DFT results

CuZnCr4S8 [F222], neutral S interstitial, 28-atom cell, from the pure elements by DFT-PBEsol -> formation energy 1.76 eV